| formula | system | functional | remark | result |
|---|---|---|---|---|
| TiCpCl adsorbed on Si-terminated C49-TiSi2(021) (axes a < c < b) | - | rev-vdW-DF2 | this method missed its lab check; the surface itself rearranges | ΔE_form (ref. Ti(s), CH4(g), HCl(g), H2(g)) 1.60 eV |
| single water molecule introduced into a-InGaZnO4 (remaining whole or reacting to form two -OH groups) | at a site beside a void where it rests at charge 0 as two hydroxyls, with O bonded to Zn at 2.01 Å, Zn at 2.06 Å, In at 2.20 Å, and O bonded to Ga at 2.02 Å, In at 2.12 Å, Fermi level at the conduction band minimum, against water vapour | r2SCAN | a learned potential made the glass; not checked against measurements, and a related check on crystals missed; without dispersion; one site in one model | defect formation energy, q = 0 -1.14 eV |
| CHCHC adsorbed on I-precovered Rh(111) with 3.0 I atoms per nm² | 1.01 nm² cell | RPBE//rev-vdW-DF2 | the same calculation in rev-vdW-DF2 missed its lab check on clean surfaces | formation energy relative to CH4(g) and H2(g) 4.43 eV; ΔΔE_ads vs. clean surface (positive = weaker binding) 0.19 eV |
| CH2CC adsorbed on the Ru (0001) facet | - | optB88-vdW//rev-vdW-DF2 | the same calculation in rev-vdW-DF2 missed its lab check | formation energy relative to CH4(g) and H2(g) 3.10 eV |
| cyclo-CH2CH2CH2CH2CH2CH adsorbed on Ir(211) | - | r2SCAN+rVV10//rev-vdW-DF2 | the same calculation in rev-vdW-DF2 missed its lab check | formation energy relative to CH4(g) and H2(g) 3.40 eV |
| cyclo-C(CH2CH3)CH2CH2CH2CH2 adsorbed on Mo(110) | - | RPBE//rev-vdW-DF2 | the same calculation in rev-vdW-DF2 missed its lab check | formation energy relative to CH4(g) and H2(g) 6.92 eV |
| Mo(HN(CH3)2)(N(CH3)2)2(NH2) adsorbed on Mo/N-terminated β-Mo2N(001) | - | r2SCAN+rVV10//rev-vdW-DF2 | the same calculation in rev-vdW-DF2 missed its lab check | ΔE_form (ref. Mo(s), CH4(g), NH3(g), H2(g)) 2.34 eV |
| one added water molecule (whole or as two hydroxyls) in amorphous In-Ga-Zn oxide (In:Ga:Zn = 5:1:6) | at a site beside a void where it rests at charge 0 as a whole molecule, with O bonded to Zn at 2.05 Å, Zn at 2.29 Å, Fermi level at the conduction band minimum, against water vapour | HSE06 | a learned potential made the glass; not checked against measurements, and a related check on crystals missed; without dispersion; one site in one model | defect formation energy, q = 0 -1.07 eV |
| Al(CH3O)/Al3Ta(110) (Al-terminated) | - | r2SCAN+rVV10//rev-vdW-DF2 | the same calculation in rev-vdW-DF2 missed its lab check | ΔE_form (ref. Al(s), CH4(g), H2O(g), H2(g)) 0.25 eV |
| F interstitial in amorphous In-Ga-O (In:Ga = 3:1) | at a site where it rests at charge -1 as a fluoride ion, with F bonded to In at 2.20 Å, In at 2.25 Å, Fermi level at the conduction band minimum, against ½F2 | r2SCAN | a learned potential made the glass; not checked against measurements; one site in one model | defect formation energy, q = -1 -3.03 eV |
| CH3CNCH adsorbed on Ni-terminated δ-Ni2Si(100) (axes b < a < c) | - | RPBE//rev-vdW-DF2 | the same calculation in rev-vdW-DF2 missed its lab check | E_form (ref. CH4(g), NH3(g), H2(g)) 5.03 eV |
| CNH2 adsorbed on Si/Ti-terminated Ti5Si3(0001) | - | optB88-vdW//rev-vdW-DF2 | the same calculation in rev-vdW-DF2 missed its lab check; the program warned about an electronic state | E_form (ref. CH4(g), NH3(g), H2(g)) 0.24 eV |
| CHCHC(CHC)CHCH adsorbed on Co(0001) | - | rev-vdW-DF2 | this method missed its lab check | formation energy relative to CH4(g) and H2(g) 7.16 eV |
| single water molecule introduced into a-In2O3 (remaining whole or reacting to form two -OH groups) | at a site beside a void where it rests at charge 0 as two hydroxyls, with O bonded to In at 2.14 Å, In at 2.21 Å, In at 2.64 Å, and O bonded to In at 2.25 Å, In at 2.29 Å, In at 2.30 Å, Fermi level at the conduction band minimum, against water vapour | HSE06 (relaxed in HSE06) | a learned potential made the glass; not checked against measurements, and a related check on crystals missed; without dispersion; one site in one model; includes a lasting rearrangement of the glass | defect formation energy, q = 0 -1.35 eV |
| H_i defect in amorphous In-Ga-Zn oxide, cation ratio In:Ga:Zn = 1:2:1 | mean over sites, Fermi level at the conduction band minimum, against ½H2 | DD-PBE0 | a learned potential made the glass; not checked against measurements; some of its traps are shallow in r2SCAN, and may ionise in a larger cell | defect formation energy, q = -1 0.09 eV |
| CH2CNHC adsorbate on the Co/Si-terminated CoSi(100) facet | - | optB88-vdW//rev-vdW-DF2 | the same calculation in rev-vdW-DF2 missed its lab check | E_form (ref. CH4(g), NH3(g), H2(g)) 4.30 eV |